With DFT (PBEsol), we obtain for GeAsH (R3m) a volume of 22.9 A^3/atom.